Crystal & System & Functional & Remark & Energy referenced to the average over O sites, charge +1 [eV] \\
\hline
amorphous indium silicon zinc oxide (In:Si:Zn = 3:1:2 in atomic ratio) with interstitial hydrogen & mean for O sites in In1Zn3 coordination & r2SCAN & a learned potential made the glass; not checked against measurements & -0.22 \\
amorphous indium tungsten zinc oxide (In:W:Zn = 3:1:2 in atomic ratio) with interstitial hydrogen & site-averaged, O coordinated to 2 In & r2SCAN & a learned potential made the glass; not checked against measurements & 0.15 \\